Calculated properties

Compound, Space group, Theory, Np 5f orbital occupancy per atom, Normalized first moment of the occupied Np 5f projected density of states about the VBM [eV], O 2p orbital occupancy per atom, Normalized first moment of the occupied O 2p projected density of states about the VBM [eV]
NpScBa2O6, Fm-3m, r2SCAN+U, 3.6, -1.94, 4.9, -3.15